Computed values

zinc-blende GaP [F-43m], Pd migration by the interstitial mechanism, path: the lowest for long-range travel, charge 0 | DFT (PBEsol) (remark: not checked against measurements) | activation energy for migration: 0.44 eV | activation volume for migration (positive when the barrier increases with pressure): 2.5 Å³ | lowest slope of migration energy vs. tensile biaxial strain in the (001) plane among hop orientations: -18 meV/% | rate of change of the diffusion barrier with equibiaxial tensile strain in the (001) plane, highest value over orientations: -9 meV/% | lower limit over orientations of the slope of hopping barrier versus tensile strain, uniaxial loading along [110]: -20 meV/% | highest change in migration barrier per unit tensile strain over all orientations, uniaxial stress along [110]: 12 meV/%
diamond (C), point defect Ni$_{C}$, charge -2, spin 1, about C3v symmetry, nucleus: C with 4 C at 1.52 to 1.55 Å, 3.97 Å from the atom with the most spin, mean of 3 alike | r²SCAN on HSE06 geometries (remark: in a test radical the isotropic part was over 25% off the all-electron value) | ¹³C isotropic hyperfine parameter a$_{iso}$: 6.64 MHz | dipolar ¹³C hyperfine coupling constant T (A∥ = a$_{iso}$ + 2T): 0.79 MHz